DFT results

Crystal	Symmetry	Case	Theory	Result
tetragonal LaB₅P	P4mm, #99	(110) surface, 5.9 Å thick layer	DFT (PBE)	mean nearest-neighbour distance 1.847 angstrom; distance between the top and bottom atomic planes of the slab 4.336 angstrom; minimum interatomic distance 1.595 angstrom
rhombohedral Mg₂AsI	R3m, #160	(112̄0) surface, 11.2 Å thick layer	DFT (PBE)	mean nearest-neighbour distance 2.610 angstrom; distance between the top and bottom atomic planes of the slab 9.479 angstrom; minimum interatomic distance 2.472 angstrom
MgGeN2	P3m1	(11-20) surface, 16.0 Å film	DFT (PBEsol)	mean nearest-neighbour distance 1.862 angstrom; distance between the top and bottom atomic planes of the slab 15.01 angstrom; minimum interatomic distance 1.730 angstrom
ScRuGe	P-62m	(10-10) surface, 5.9 Å film	DFT-LDA	mean nearest-neighbour distance 2.521 angstrom; distance between the top and bottom atomic planes of the slab 4.510 angstrom; minimum interatomic distance 2.401 angstrom
AlBNP	P3m1	(11-20) surface, 9.5 Å film	r2SCAN meta-GGA	mean nearest-neighbour distance 1.716 angstrom; distance between the top and bottom atomic planes of the slab 8.436 angstrom; minimum interatomic distance 1.409 angstrom
rhombohedral InAlS₃	R3c, #161	(112̄0) surface, 12.7 Å thick layer	DFT (PBE)	mean nearest-neighbour distance 2.377 angstrom; distance between the top and bottom atomic planes of the slab 12.47 angstrom; minimum interatomic distance 2.233 angstrom
rock-salt PbSe	-	(001) surface, 15.4 Å thick layer	DFT (PBEsol)	mean nearest-neighbour distance 2.933 angstrom; distance between the top and bottom atomic planes of the slab 12.08 angstrom; minimum interatomic distance 2.883 angstrom
monoclinic NbMoS₄	C2/m, #12	2D slab, 2-layer-thick film	PBE+D3(BJ)	mean nearest-neighbour distance 2.417 angstrom; distance between the outermost atomic planes 9.110 angstrom; mean spacing of neighbouring layers 5.966 angstrom
orthorhombic SnS	Pnma, #62	(010) surface, 4.0 Å thick layer	DFT (PBEsol)	mean nearest-neighbour distance 2.559 angstrom; distance between the top and bottom atomic planes of the slab 1.960 angstrom; minimum interatomic distance 2.559 angstrom
monoclinic WMo₂S₆	Cm, #8	2D slab, 4-layer-thick film	PBE+D3(BJ)	mean nearest-neighbour distance 2.402 angstrom; distance between the outermost atomic planes 21.20 angstrom; mean spacing of neighbouring layers 6.020 angstrom
HfSnS₂SeTe	-	2D slab	DFT (PBE)	mean nearest-neighbour distance 2.628 angstrom; distance between the outermost atomic planes 3.389 angstrom; a 7.558 angstrom; lattice parameter b 7.611 angstrom; mean bond length at the Sn site for 6-fold coordination 2.775 angstrom; mean bond length at the Hf site for 6-fold coordination 2.684 angstrom
RuAl	-	(110)-cut slab, roughly 8 Å in thickness, outermost Al sites occupied by Ti	DFT (PBE)	mean nearest-neighbour distance 2.595 angstrom; distance between the outermost atomic planes 6.385 angstrom; distance from a substituted site to the nearest host atom in the film 2.589 angstrom